Formula; Functional; Remark; Result
single Co atom on free-standing ML h-BN with an B-rich 5-7 tilt grain boundary (B-B bonds, misorientation 21.8°); RPBE on r²SCAN+rVV10 geometries; "not checked against measurements; assumes that the spin changes freely"; "barrier to pass through the sheet from where it lands (from above) 1.25 eV; barrier to pass through the sheet from where it lands (from below) 0.79 eV"
lone Li adatom on a suspended 1H-MoS₂ sheet, one layer thick, with a 21.8° tilt boundary of pentagons and heptagons with S-S bonds; RPBE on r²SCAN+rVV10 geometries; not checked against measurements; barrier to pass through the sheet from where it lands 0.95 eV